[ωB97X-D3(BJ)] the reactant complex of the gas-phase insertion TaBr5 + SiH2 → Ta(SiH2Br)Br4, singlet: molar entropy at 298 K and 1 bar referenced to the isolated reactants = -149.8 J/(mol K), Ta···H separation in the additional bonding contact between the reactants = 1.94 Å, Mayer bond order (MBO) of the additional Ta–H bond linking the reactants = 0.40, q_Hirshfeld (first reactant fragment) = 0.07 e
[ωB97X-D3(BJ)] the reactant complex of the gas-phase oxidative addition Rh(acac)(cod) + HCl → RhH(acac)(cod)Cl, singlet; acac: acetylacetonate, cod: 1,5-cyclooctadiene: molar entropy at 298 K and 1 bar referenced to the isolated reactants = -131.2 J/(mol K), q_Hirshfeld (first reactant fragment) = 0.09 e
[ωB97X-D3(BJ)] post-reaction complex for the gas-phase ligand metathesis MoOCl₄ + Al(C₂H₅)₃ → MoO(C₂H₅)Cl₃ + Al(C₂H₅)₂Cl, multiplicity = 1: molar entropy at 298 K and 1 bar referenced to the isolated reactants = -193.9 J/(mol K), Mo···H separation in the additional bonding contact between the reactants = 2.26 Å, Mayer bond order (MBO) of the additional Mo–H bond linking the reactants = 0.14, Cl···Al separation in the additional bonding contact between the reactants = 2.30 Å, Mayer bond order (MBO) of the additional Cl–Al bond linking the reactants = 0.58, q_Hirshfeld (first reactant fragment) = -0.04 e
[ωB97X-D3(BJ)] product complex for the gas-phase protonolysis reaction Ir(CH₂CHCH₂)(CO)₃ + N₂H₄ → Ir(NH₂NH)(CO)₃ + CH₃CHCH₂, multiplicity = 1: molar entropy at 298 K and 1 bar referenced to the isolated reactants = -164.2 J/(mol K), q_Hirshfeld (first reactant fragment) = 0.15 e
[ωB97X-D3(BJ)] post-reaction complex for the gas-phase ligand metathesis AlH(CH₃)₂ + BCl₃ → AlH(CH₃)Cl + BCl₂CH₃, multiplicity = 1: molar entropy at 298 K and 1 bar referenced to the isolated reactants = -165.0 J/(mol K), Al···B separation in the additional bonding contact between the reactants = 2.47 Å, Mayer bond order (MBO) of the additional Al–B bond linking the reactants = 0.17, Al···Cl separation in the additional bonding contact between the reactants = 2.20 Å, Mayer bond order (MBO) of the additional Al–Cl bond linking the reactants = 0.79, H···B separation in the additional bonding contact between the reactants = 1.27 Å
[ωB97X-D3(BJ)] post-reaction complex for the gas-phase ligand metathesis Ti(CH₃)Cl₃ + BH₃ → TiHCl₃ + BH₂CH₃, multiplicity = 1: molar entropy at 298 K and 1 bar referenced to the isolated reactants = -162.8 J/(mol K), Ti···B separation in the additional bonding contact between the reactants = 2.11 Å, Mayer bond order (MBO) of the additional Ti–B bond linking the reactants = 0.71, Ti···H separation in the additional bonding contact between the reactants = 1.91 Å, Mayer bond order (MBO) of the additional Ti–H bond linking the reactants = 0.32, q_Hirshfeld (first reactant fragment) = 0.03 e
[ωB97X-D3(BJ)] encounter complex for gas-phase conversion of Ta(CH₃)₃Cl₂ and Si₂H₆ into TaH(CH₃)₂Cl₂ and CH₃SiH₂SiH₃ by ligand exchange, multiplicity = 1: molar entropy at 298 K and 1 bar referenced to the isolated reactants = -132.5 J/(mol K), q_Hirshfeld (first reactant fragment) = 0.03 e
[ωB97X-D3(BJ)] reactant complex of the gas-phase abstraction Ir(EtCp)(chd) + CH3 → Ir(cyclo[CH2CHCHCHCHCH])(EtCp) + CH4, doublet; chd: 1,3-cyclohexadiene: molar entropy at 298 K and 1 bar referenced to the isolated reactants = -95.7 J/(mol K), q_Hirshfeld (first reactant fragment) = 0.00 e, total spin population on the atoms of the first reactant = 0.01
[ωB97X-D3(BJ)] product complex of the gas-phase ligand exchange TiCpCl3 + BH3 → TiHCpCl2 + BH2Cl, multiplicity = 1: molar entropy at 298 K and 1 bar referenced to the isolated reactants = -173.7 J/(mol K), Ti···B separation in the additional bonding contact between the reactants = 2.33 Å, Mayer bond order (MBO) of the additional Ti–B bond linking the reactants = 0.47, Ti···H separation in the additional bonding contact between the reactants = 1.85 Å, Mayer bond order (MBO) of the additional Ti–H bond linking the reactants = 0.36, q_Hirshfeld (first reactant fragment) = 0.13 e
[ωB97X-D3(BJ)] gas-phase adduct of RhCl(PF₃) with HCl preceding oxidative addition to form RhHCl₂(PF₃), triplet state: molar entropy at 298 K and 1 bar referenced to the isolated reactants = -116.2 J/(mol K), q_Hirshfeld (first reactant fragment) = -0.04 e, total spin population on the atoms of the first reactant = 1.94
[ωB97X-D3(BJ)] product complex of the gas-phase protolysis Ti(N(CH3)2)4 + HCl → Ti(N(CH3)2)3Cl + HN(CH3)2, multiplicity = 1: molar entropy at 298 K and 1 bar referenced to the isolated reactants = -158.9 J/(mol K), q_Hirshfeld (first reactant fragment) = 0.16 e
[ωB97X-D3(BJ)] post-reaction complex for the gas-phase ligand metathesis BCl₃ + AlH(CH₃)₂ → BHCl₂ + Al(CH₃)₂Cl, multiplicity = 1: molar entropy at 298 K and 1 bar referenced to the isolated reactants = -168.6 J/(mol K), Cl···Al separation in the additional bonding contact between the reactants = 2.31 Å, Mayer bond order (MBO) of the additional Cl–Al bond linking the reactants = 0.59, q_Hirshfeld (first reactant fragment) = -0.05 e
[ωB97X-D3(BJ)] gas-phase adduct of Ir(CH₂CHCH₂)(CO)₃ with HCOOH preceding protonolysis to Ir(HCOO)(CO)₃ and CH₃CHCH₂, multiplicity = 1: molar entropy at 298 K and 1 bar referenced to the isolated reactants = -151.5 J/(mol K), q_Hirshfeld (first reactant fragment) = 0.07 e
[ωB97X-D3(BJ)] encounter complex for gas-phase conversion of Co(CH₂CHCH₂)(CO)₃ and AlH₃ into CoH(CO)₃ and AlH₂(CH₂CHCH₂) by ligand exchange, multiplicity = 1: molar entropy at 298 K and 1 bar referenced to the isolated reactants = -157.6 J/(mol K), Co···Al separation in the additional bonding contact between the reactants = 2.72 Å, Mayer bond order (MBO) of the additional Co–Al bond linking the reactants = 0.29, q_Hirshfeld (first reactant fragment) = 0.30 e
[ωB97X-D3(BJ)] the reactant complex of the gas-phase ligand exchange SiF4 + AlCl3 → SiClF3 + AlCl2F, singlet: molar entropy at 298 K and 1 bar referenced to the isolated reactants = -129.3 J/(mol K), q_Hirshfeld (first reactant fragment) = 0.18 e
[ωB97X-D3(BJ)] product complex of the gas-phase reaction MoCl5 + Si(OCH3)(OSiH3)3 → Mo(OSi(OSiH3)3)Cl4 + CH3Cl, doublet; second reactant: a molecular model of a methoxy group; surface modeled: silica: molar entropy at 298 K and 1 bar referenced to the isolated reactants = -215.1 J/(mol K), q_Hirshfeld (first reactant fragment) = 0.07 e, total spin population on the atoms of the first reactant = 1.01
[ωB97X-D3(BJ)] gas-phase complex formed between HfI₄ and Si(OH)(OSiH₃)₃ before they react to yield Hf(OSi(OSiH₃)₃)I3 and HI, singlet; second reactant: a molecular model of a lone silanol; surface modeled: silica: molar entropy at 298 K and 1 bar referenced to the isolated reactants = -227.8 J/(mol K), Hf···O separation in the additional bonding contact between the reactants = 2.34 Å, Mayer bond order (MBO) of the additional Hf–O bond linking the reactants = 0.28, q_Hirshfeld (first reactant fragment) = -0.19 e
[ωB97X-D3(BJ)] reactant complex of the gas-phase abstraction Ru(PhEt)(chd) + OH → Ru(cyclo[C(CH2CH2)CHCHCHCHCH])(chd) + H2O, doublet; PhEt: ethylbenzene, chd: 1,3-cyclohexadiene: molar entropy at 298 K and 1 bar referenced to the isolated reactants = -116.5 J/(mol K), Ru···O separation in the additional bonding contact between the reactants = 1.95 Å, Mayer bond order (MBO) of the additional Ru–O bond linking the reactants = 0.83, q_Hirshfeld (first reactant fragment) = 0.31 e, total spin population on the atoms of the first reactant = 0.96
[ωB97X-D3(BJ)] reactant complex of the gas-phase protolysis Ir(MeCp)(chd) + HCOOH → Ir(HCOO)(chd) + MeCpH, singlet; MeCpH: 1-methylcyclopentadiene, chd: 1,3-cyclohexadiene: molar entropy at 298 K and 1 bar referenced to the isolated reactants = -155.5 J/(mol K), q_Hirshfeld (first reactant fragment) = 0.06 e
[ωB97X-D3(BJ)] the product complex of the gas-phase reaction CH3CH2OH + Si(O)(OSiH3)3 → CH3CHOH + Si(OH)(OSiH3)3, doublet; second reactant: a molecular model of a non-bridging oxygen, which is an Si-O radical; surface modeled: silica: molar entropy at 298 K and 1 bar referenced to the isolated reactants = -180.4 J/(mol K), q_Hirshfeld (first reactant fragment) = 0.23 e, total spin population on the atoms of the first reactant = 0.96
[ωB97X-D3(BJ)] encounter complex for gas-phase conversion of ScCl₃ and Zn(C₂H₅)₂ into Sc(C₂H₅)Cl₂ and Zn(C₂H₅)Cl by ligand exchange, multiplicity = 1: molar entropy at 298 K and 1 bar referenced to the isolated reactants = -180.1 J/(mol K), Sc···C separation in the additional bonding contact between the reactants = 2.68 Å, Mayer bond order (MBO) of the additional Sc–C bond linking the reactants = 0.15, Cl···Zn separation in the additional bonding contact between the reactants = 2.69 Å, Mayer bond order (MBO) of the additional Cl–Zn bond linking the reactants = 0.20, q_Hirshfeld (first reactant fragment) = -0.22 e
[ωB97X-D3(BJ)] prereaction complex for Si(OCH₃)₃(CH₂CH₂CH₃)(g) + Si(O)(OSiH₃)₃(g) → Si(OCH₂)(OCH₃)₂(CH₂CH₂CH₃)(g) + Si(OH)(OSiH₃)₃(g), doublet; second reactant: a molecular model of a non-bridging oxygen, which is an Si-O radical; surface modeled: silica: molar entropy at 298 K and 1 bar referenced to the isolated reactants = -237.5 J/(mol K), q_Hirshfeld (first reactant fragment) = 0.13 e, total spin population on the atoms of the first reactant = 0.06
[ωB97X-D3(BJ)] an intermediate of the gas-phase ligand exchange TaI5 + AlH(CH3)2 → TaHI4 + Al(CH3)2I, singlet, with both the old and the new bonds: molar entropy at 298 K and 1 bar referenced to the isolated reactants = -181.4 J/(mol K), Ta···Al separation in the additional bonding contact between the reactants = 3.17 Å, Mayer bond order (MBO) of the additional Ta–Al bond linking the reactants = 0.19, q_Hirshfeld (first reactant fragment) = 0.09 e
[ωB97X-D3(BJ)] complex formed between SiCl₃(CH₂CH₂CH₃) and Si(NH₂)(OSiH₃)₃ before they react in the gas phase to yield Si(OSiH₃)₃(NHSiCl₂(CH₂CH₂CH₃)) and HCl, singlet; second reactant: a molecular model of an amino group on oxide; surface modeled: silicon oxynitride: molar entropy at 298 K and 1 bar referenced to the isolated reactants = -184.4 J/(mol K), q_Hirshfeld (first reactant fragment) = 0.03 e